Computed values

When rhombohedral Hf3LaO14Y3Zr [R-3m, rhombohedral] is calculated with r²SCAN, the enthalpy of mixing ΔH_mix from the R-3m end members LaY3Hf4O14 and LaY3Zr4O14 is 0.724 meV/atom.